{"compound": "SnSi3", "space_group": "R-3m, No. 166", "system": "+1.5% isotropic strain within the (0001) plane", "method": "HSE12s", "computed VBM–CBM gap [eV]": 0.7}
{"compound": "InGa3P2Sb2", "space_group": "Amm2, No. 38", "method": "HSE06 hybrid DFT", "computed VBM–CBM gap [eV]": 0.3}
{"compound": "mercuric fluoride (HgF2)", "space_group": "Pnma, No. 62", "system": "+3% uniaxial deformation along [100]", "method": "DD-r2SCANH", "computed VBM–CBM gap [eV]": 4.0}
{"compound": "Mg2Zn3S4Te", "space_group": "R3m, No. 160", "method": "r2SCAN meta-GGA", "computed VBM–CBM gap [eV]": 0.7}
{"compound": "NaLi2BrI2", "space_group": "I4/mmm", "method": "mTASK", "computed VBM–CBM gap [eV]": 7.8}
{"compound": "Al2SbAs", "space_group": "P-4m2, No. 115", "system": "m/n superlattice, m = 3, n = 3", "method": "PBE0", "computed VBM–CBM gap [eV]": 2.2}
{"compound": "BaLaZn2Si2", "space_group": "P-3m1", "method": "vdW-DF", "computed VBM–CBM gap [eV]": 0.0}
{"compound": "SnGe3Si6", "space_group": "Imm2, No. 44", "system": "+3% biaxial strain parallel to (100), zero out-of-plane strain", "method": "DFT (PBEsol)", "computed VBM–CBM gap [eV]": 0.0}
{"compound": "Mn3Co4Zn", "space_group": "R-3m, No. 166", "method": "GAM", "computed VBM–CBM gap [eV]": 0.0}
{"compound": "sphalerite-type cadmium selenide", "system": "uniaxial ε_[111] = +3%, ε_⊥ = 0", "method": "rMGGAC", "computed VBM–CBM gap [eV]": 1.7, "observed": "unstrained CdSe (zincblende, F-43m): band gap 1.67 eV"}
{"compound": "Rh2CuZn3", "space_group": "Cmmm, No. 65", "system": "at the lattice parameters of Rh2AgZn3", "method": "HSE06 hybrid DFT", "computed VBM–CBM gap [eV]": 0.0}
{"compound": "Al2BP3", "space_group": "P3m1", "system": "at 3 GPa", "method": "DFT (PBEsol)", "computed VBM–CBM gap [eV]": 0.7}
{"compound": "ZrTiSe2S2", "space_group": "P2/m, No. 10", "method": "LDA (VWN)", "computed VBM–CBM gap [eV]": 0.0}
{"compound": "Cs2Na2HgAs2", "space_group": "R-3m", "method": "DD-r2SCANH", "computed VBM–CBM gap [eV]": 1.8}
{"compound": "FrBiBr6", "space_group": "R-3", "system": "+2.25% biaxial strain in the (11-20) plane, other dimensions held", "method": "HSE06 hybrid DFT", "computed VBM–CBM gap [eV]": 1.2}
{"compound": "Pb7Se5Te2", "space_group": "R-3m, No. 166", "method": "HSE06 hybrid DFT", "computed VBM–CBM gap [eV]": 0.8}